Computed values

At the r2SCAN level, an As dangling bond (backed by one As, one Ga and one In) with O in place of the As near the interface of Al2O3 on As-terminated In0.5Ga0.5As(001) (0.9 Å below the upper Al₂O₃/As-terminated In₀.₅Ga₀.₅As(001) interface (interface 1), in the In₀.₅Ga₀.₅As) (remark: one site in one model; a metastable level in HSE06; the same calculation in HSE06 missed its lab check) shows a transition level above valence band of In0.5Ga0.5As (0/-1) of 0.16 eV.